compound	case	functional	remark	E(TS) − E(free molecule) − E(empty glass) [eV]	E<sub>TS</sub> − E(lowest state of the molecule beside the bond) [eV]
densified amorphous SiO2	reaction Si-O + H2O → Si-OH + H-O of one molecule with one Si-O bond, at one 1.64 Å bond picked for a low product, with the attacked Si bonded to 4 O, and the leaving O to 2 Si at an angle of 123° to the bond	r2SCAN+rVV10	barely checked against measurements; the glass is a bond-switching model; probably about 0.2 eV too low, to judge by coupled cluster on molecules	0.84	0.93